DFT results

NaN3 (C2/m), (100) surface, 11.8 Å film by DFT (PBEsol) => E_vac − E_CBM 1.45 eV